DFT results

Q: What does r2SCAN give for neutral Ru on the Rh site (RuRh) in YRuRh2C (space group P4/mmm) (supercell of 30 atoms)?
A: The avg. 1NN radial relaxation around the defect (+ outward, − inward) is -0.007 angstrom and the largest host-atom relaxation distance is 0.081 angstrom.

Task: estimate the LDA result for InGaGe2Te6 (space group P312).
Answer: ΔE_f -0.13 eV per atom

Task: estimate the HSE06@PBE result for α-CsReO4(001) (space group I4_1/amd) (7.3 Å thick film).
Answer: computed E_g^dir 6.033 eV

Task: estimate the r2SCAN result for neutral Ga on the Pd site (GaPd) in Sc2Pd2Ga (space group Immm) (30-atom host supercell, chemical potentials taken from the elemental phases).
Answer: ΔE_f 0.72 eV

Task: estimate the PBEsol result for a neutral Ba-site vacancy (VBa) (next to 4 Ir and 4 Sn) in Ba2Ir2SnSi (space group P4mm) (24-atom host supercell, chemical potentials taken from the elemental phases).
Answer: ΔE_f 1.46 eV

Q: What does PBEsol+DMFT give for Mn6Ga5Al (space group Cmmm)?
A: The maximum dynamically screened moment of a d shell in the paramagnetic state is 2.750 μB and the max. d-shell μ_inst is 3.105 μB.

Task: estimate the HSE06 result for a two-dimensional (2D) nanosheet of GeSb2Te4 (space group R3m) (number of layers: 2) (remark: doubtful).
Answer: ionization potential (IP) 5.38 eV

Task: estimate the PET-MAD-S 1.6 (machine-learned potential) result for BaAuGa2 (space group Cmcm).
Answer: atomic volume 24.9 Å³/atom

Q: What does rSCAN give for neutral Zr on the Hf site (ZrHf) in HfZrO2Se2 (space group Pmm2) (24-atom host supercell, chemical potentials taken from the elemental phases) (remark: doubtful: it includes the strain energy of another functional's geometry)?
A: The ΔE_f is 0.18 eV.

Q: What does r2SCAN give for neutral In on the P site (InP) (site 3 of 3) in In5AlN3P3 (space group P3m1) (36-atom host supercell, chemical potentials taken from the elemental phases)?
A: The ΔE_f is 3.99 eV.

Task: estimate the r2SCAN result for substitutional In on the Sc site (InSc) (next to 3 Sb, 2 Sc and 3 Te) in Sc10Sb3Te3 (space group P-62m) (1 of 20 replaced).
Answer: N(E) within ~0.4 eV of E_F 0.746 states/eV per atom

Q: What does r2SCAN give for substitutional Zr on the Y site (ZrY) in YMnNi4 (space group F-43m) (1 of 4 replaced)?
A: The N(E) within ~0.4 eV of E_F is 0.719 states/eV per atom, the spin polarization near E_F is -46.09 %, the total spin magnetic moment of the cell is 21.66 μB and the highest spin moment of any atom is 4.090 μB.

Task: estimate the HSE06 result for a neutral Ga-site vacancy (VGa) (site 3 of 5) in Ba2CuGa7 (space group P4mm) (30-atom host supercell, chemical potentials taken from the elemental phases) (remark: doubtful: it includes the strain energy of another functional's geometry).
Answer: ΔE_f 1.45 eV

Q: What does r2SCAN give for a neutral In-site vacancy (VIn) in Ca3InN3 (space group P6_3/m) (supercell of 28 atoms)?
A: The avg. 1NN radial relaxation around the defect (+ outward, − inward) is 0.209 angstrom and the largest host-atom relaxation distance is 0.307 angstrom.

Task: estimate the GW (G0W0@r2SCAN) result for Na2TaNbO6 (space group R3).
Answer: computed energy gap 4.39 eV

Q: What does PET-OMat-S (machine-learned potential) give for ZrRuIn(110) (space group Cmcm) (8.1 Å thick film)?
A: The surface energy per unit area is 1.43 J m⁻².